Computed values

With r2SCAN, we obtain for Mg3FeInN4 [C2221] a volume of 12.9 Å³/atom.

Calculations on MgRh3 [Imm2] with r2SCAN yield a shear elastic modulus of 93 GPa and a Young's modulus E of 242 GPa.

Calculations on Hf₂TiO₆ [P1̄] (ISPIN = 1) with r2SCAN yield a volume of 10.8 Å³/atom.

Calculations on Sc₂WMn₆ [I4₁/amd] with r2SCAN yield a shear elastic modulus of 70 GPa and a Young's modulus E of 160 GPa.

Calculations on Zn₇Be₇Se₁₀S₄ [Cc] with r2SCAN yield a shear elastic modulus of 44 GPa and a Young's modulus E of 110 GPa.

With r2SCAN, we obtain for Sc₃RuC₄ (101) [Immm] a work function Φ of 2.82 eV.

With r2SCAN, we obtain for W₅Si₂ [P4/nmm] a volume of 14.8 Å³/atom.

With r2SCAN, we obtain for Tm3ScS6 [Ia-3] a volume of 23.6 Å³/atom.

With r2SCAN, we obtain for La5Si3O [I4/mcm] a formation enthalpy of -1.26 eV/atom.

Calculations on LiAu₆Sn₉ [P3m1] with r2SCAN yield a volume of 23.8 Å³/atom.

With r2SCAN, we obtain for Co2GaB [C2/c] (remark: the magnetic order is undecided) a maximum on-site magnetic moment of 0.93 Bohr magnetons, a net magnetization of 0.00 T, an absolute spin polarisation at the Fermi level of 0.00 % and an energy advantage of parallel spin alignment over the best alternative arrangement of -9 meV per magnetic atom.

With r2SCAN+U+rVV10, we obtain for CoThCl₆ [Pnna] a ρ of 3.40 g/cm3 and a decomposition energy (negative if stable) of 65 meV atom⁻¹.

Calculations on BiSc₂AlTe₅ [P3m1] with r2SCAN+rVV10 yield a formation enthalpy of -0.94 eV/atom.

With r2SCAN+rVV10, we obtain for BiNbSb2Te6 [P1] (no spin) a formation enthalpy of -0.25 eV/atom.

Calculations on Ru₃B₄ [Immm] with r2SCAN yield a net magnetic moment μ of 0.00 μB/atom.

Calculations on YVCo₃ [P3̄m1] with r2SCAN (remark: the magnetic order is undecided) yield a net magnetic moment μ of 0.45 μB/atom.

Calculations on ScTeI₇ [P3m1] with r2SCAN+rVV10 yield a ρ of 3.94 g/cm3, a decomposition energy (negative if stable) of 139 meV atom⁻¹ and a cohesive energy (E_coh) of 2.45 eV/atom.

Calculations on TiMo₃Sn₂ [P3̄m1] with r2SCAN (remark: the magnetic order is undecided) yield a net magnetic moment μ of 0.07 μB/atom.

With DD-r2SCANH with spin-orbit coupling, we obtain for RbTlI₂Br₂ [Pnna] a calculated band gap of 3.77 eV.

With r2SCAN, we obtain for YFe [Cmcm] a ρ of 5.45 g/cm3, a decomposition energy (negative if stable) of 126 meV atom⁻¹, a cohesive energy (E_coh) of 4.28 eV/atom and a DOS at the Fermi level of 0.75 per eV per atom.

Calculations on Tl₄In₂Se₅ (21̄1̄3) [P31m] with r2SCAN+rVV10 (remark: perhaps lowered by a distortion) yield a surface formation energy of 0.41 J/m^2.

With r2SCAN+U, we obtain for Zn₂Ni₂O₅ [P1̄] (remark: the magnetic order is undecided) a maximum on-site magnetic moment of 1.09 Bohr magnetons, a net magnetization of 0.26 T, an absolute spin polarisation at the Fermi level of 100 % and an energy advantage of parallel spin alignment over the best alternative arrangement of 0.0 meV per magnetic atom.

With r2SCAN, we obtain for ordered InZr₁.₅Ti₀.₅S₄ [R3̄m] a formation enthalpy of -1.47 eV/atom.

With r2SCAN, we obtain for alumotantite (aluminium tantalate) a shear elastic modulus of 143 GPa and a Young's modulus E of 363 GPa.